Hg<sub>5</sub>Se<sub>2</sub>Te<sub>3</sub> (space group I-4m2) | MVS | mean electron mass: 0.06 electron masses
HfPtS3Se (space group Cm) | optB86b-vdW (remark: doubtful: the gap is so narrow that the bands may be inverted) | mean electron mass: 0.45 electron masses